Calculated properties

Crystal  Case  Functional  Remark  Result
Si0.5Ge0.5(100)(2×1) with one H per dimer atom  etch step (*Si)2(*SiH)GeH + Cl2(g) → (*Si)(*SiH)GeHCl + *SiCl (Cl2 breaking the Ge-Si back bond), initial bond lengths at one Ge site: Ge–H 1.54 Å, Ge–Si 2.40, 2.41, 2.44 Å, cell area 1.22 nm²  RPBE//r2SCAN+rVV10  not checked against measurements; one random arrangement of the alloy  initial-state adsorption energy E_ads (negative values indicate binding) 0.07 eV; reaction energy from the separated reactants to the product, at the best site found -1.11 eV
2×1-reconstructed clean Ge(001)  reaction PH3(g) → PH2* + H* (dissociative adsorption) at the two atoms of one dimer (bare Ge and bare Ge), 2.56 nm² supercell  r2SCAN+rVV10  not checked against measurements  binding energy before reaction (negative if bound) -1.04 eV; energy of reaction, from isolated reactants to product -1.57 eV
clean GaN (10-10) facet  reaction Ga(CH3)3(g) → Ga(CH3)2* + CH3* (dissociative adsorption; Ga(CH3)2 goes to the N atom and CH3 to the Ga atom) at two bonded surface atoms (bare Ga and bare N), 1.32 nm² supercell  r2SCAN+rVV10  not checked against measurements  binding energy before reaction (negative if bound) -1.67 eV; energy of reaction, from isolated reactants to product -2.57 eV
4H-SiC(0001) with single-bilayer steps and hydrogen passivation everywhere but the reaction site  reaction SiCl2(g) → SiCl2* (addition to dangling bonds; one Si atom bonds to the bare site) at a bare C atom at a step's edge, with an H-terminated C neighbour, 2.62 nm² supercell  RPBE//r2SCAN+rVV10  not checked against measurements  binding energy before reaction (negative if bound) 0.14 eV; energy of reaction, from isolated reactants to product -0.72 eV
bare Cu2O film surface, (111) orientation  reaction SiMe3(NMe2) → SiMe3* + NMe2* (dissociative adsorption), 1.24 nm² supercell  rev-vdW-DF2//r2SCAN+rVV10  not checked against measurements; the reference surface relaxed to a lower form  binding energy before reaction (negative if bound) -1.41 eV; energy of reaction, from isolated reactants to product -0.94 eV; reaction energy at the most stable site found, from separated reactants to product -1.18 eV
β-Si3N4(0001) with 6.0 NH2 and 6.0 NH per nm²  etch step (*N)2(*NH)SiCl + H2O(g) → (*N)2SiCl(OH)···*NH2 (H2O adding across the Si-N back bond (to *NH)), 1.50 nm² cell  RPBE//r2SCAN+rVV10  not checked against measurements  binding energy of the reactant to the surface (negative if bound) -0.12 eV; reaction energy from separated reactants to product at the most favorable site found 1.68 eV
Si(100)-(2×1)-H with singly H-terminated dimer atoms  reaction Si-H* + SiMe3(NC4H8) → Si-SiMe3* + pyrrolidine (ligand exchange on a hydrogen-ended surface), 1.18 nm² supercell  HSE06-D3(BJ)//r2SCAN+rVV10  not checked against measurements  binding energy before reaction (negative if bound) -0.65 eV; energy of reaction between isolated reactants and isolated products -0.09 eV; E(adsorbed products) − E(separated reactants), before desorption -0.51 eV; desorption energy of the gaseous product 0.43 eV
2×1-reconstructed clean Ge(001)  reaction BH3(g) → BH2* + H* (dissociative adsorption; BH2 goes to the Ge atom and H to the Ga atom) at the two atoms of one dimer (bare Ge and bare Ga), 2.56 nm² supercell  r2SCAN+rVV10  not checked against measurements  binding energy before reaction (negative if bound) -1.49 eV; energy of reaction, from isolated reactants to product -0.93 eV; reaction energy at the most stable site found, from separated reactants to product -1.51 eV
OH-terminated amorphous SiO2 (4.1 OH nm⁻²)  etch step (*O)Si(OH)3 + HF(g) → *OH + SiF(OH)3(g) (HF breaking the last Si-O back bond; once the site has reacted with 2 H2O), Si site with initial Si-O bond lengths of 1.61, 1.61, 1.63 and 1.65 Å, cleavage of the 1.63 Å bond, 1.45 nm² surface cell  rev-vdW-DF2//r2SCAN+rVV10  not checked against measurements; one patch of a glass that a learned potential made; one site of one small amorphous model; the surface is metastable, as it has a lower form  binding energy of the reactant to the surface (negative if bound) -0.68 eV; E(separated products) − E(separated reactants) 0.24 eV; reaction energy ΔEr (free reactants to adsorbed products, desorption excluded) -0.74 eV; desorption energy of the gas-phase product 0.98 eV
H-passivated Ge(001)-(2×1)  reaction SiCl2(g) + H* → SiHCl2* (insertion in a surface bond) at a surface Sn atom next to Ge, 2.56 nm² supercell  r2SCAN+rVV10  not checked against measurements  binding energy before reaction (negative if bound) -0.83 eV; energy of reaction, from isolated reactants to product -2.22 eV
amorphous Al2O3 surface with an OH density of 7.2 nm⁻²  reaction O-H* + HfCl4 → O-HfCl3* + HCl (first ligand exchange), 1.11 nm² supercell  HSE06-D3(BJ)//r2SCAN+rVV10  not checked against measurements; one patch of a glass that a learned potential made; other bonds change too  binding energy before reaction (negative if bound) -2.72 eV; energy of reaction between isolated reactants and isolated products -1.62 eV; E(adsorbed products) − E(separated reactants), before desorption -1.91 eV; desorption energy of the gaseous product 0.29 eV
strained Si0.75Ge0.25(001)-(2×1):Cl, lattice-matched in plane to Si (strain −1.0%)  reaction H2(g) + Cl* → H* + HCl(g) (exchange with a surface group; the two bonds swap partners) at a surface Si atom, 2.36 nm² supercell  rev-vdW-DF2//r2SCAN+rVV10  not checked against measurements; one random arrangement of the alloy  binding energy before reaction (negative if bound) -0.04 eV; energy of reaction between isolated reactants and isolated products 0.76 eV; E(adsorbed products) − E(separated reactants), before desorption 0.58 eV; desorption energy of the gaseous product 0.18 eV